First-principles data

At the PET-OMat-S (machine-learned potential) level, In3Al2As2Sb3 in Imm2 shows a wavenumber of the lowest-lying optical phonon at the Brillouin zone centre (negative if imaginary) of 38.05 cm⁻¹.
According to PBE, the (112̄0) facet of trigonal ordered HgS₀.₅Se₀.₅ in P3m1 (d_slab = 4.3 Å) has a VBM depth below vacuum of 5.40 eV.
At the PET-OMAD-S (machine-learned potential) level, a neutral tantalum-on-tellurium antisite (Ta_Te) (next to 3 Ta) in trigonal TaTe₄Ti in P3̄m1 (pure-element reservoirs, 24-atom supercell) (remark: doubtful: it includes the strain energy of another functional's geometry) shows a formation enthalpy of 2.78 eV.
At the r2SCAN level, neutral interstitial aluminum (Alᵢ) in monoclinic ordered In₀.₄Ga₀.₂Al₀.₄P in Cm (30 atoms per supercell) (remark: doubtful) shows a total magnetic moment per cell of 0.248 Bohr magnetons and a maximum site-projected spin moment of 0.013 Bohr magnetons.
According to revPBE, a neutral phosphorus vacancy (V_P) in tetragonal ordered GaP₀.₅As₀.₅ in P4̄m2 (pure-element reservoirs, 32-atom supercell) (remark: doubtful: it includes the strain energy of another functional's geometry) has a formation enthalpy of 2.89 eV.
At the PBEsol level, the (112̄0) facet of rhombohedral zinc germanium nitride in R3m (d_slab = 6.4 Å) (remark: doubtful: it includes the strain energy of another functional's geometry) shows a surface energy per unit area of 1.30 J m⁻².
At the vdW-DF2 level, Ag substituting for Zn (site 1 of 2) in MgZnTe2 in R3m (1 in 8) (remark: doubtful: it includes the strain energy of another functional's geometry) shows a ΔE_sub of 1.62 eV.
At the PBE0 level, orthorhombic ordered Zn₀.₅Cd₀.₅S₀.₅Se₀.₅ in I2₁2₁2₁ (remark: doubtful: it includes the strain energy of another functional's geometry) shows an E_mix (ref. Cd₂SSe and Zn₂SSe, both P4̄m2) of 5.623 meV per atom.